Computed values

Calculations on the band of the umbrella of CH3 bonded to Si (mixed with the rock of CH3 bonded to N; 2 modes per cell) at the reacting site before the step O-H* + O-SiMe2(NMe2)* → (O)2SiMe2* + HNMe2 (earlier: SiMe2(NMe2)2 binds at O-H and loses NMe2 as HNMe2) on amorphous SiO2 with 4.1 OH per nm² (1.5 nm² cell) with r²SCAN+rVV10 (remark: one small patch, and a learned potential made the glass) yield a share of the named motion in the band of 69 %.
Calculations on the band of the rock of CH3 bonded to Si (mixed with the wag of SiH2 bonded to C and Si; Si-C stretch of CH3 bonded to Si; the lower in wavenumber of 2 such; one mode per cell) at the reacting site before the step SiH2CH3* → SiH* + CH4(g) (at two bonded surface atoms (Si-SiH2CH3 and Si-H)) on otherwise H-terminated Si(110) (1.3 nm² supercell) with r²SCAN+rVV10 yield a share of the named motion in the band of 42 %.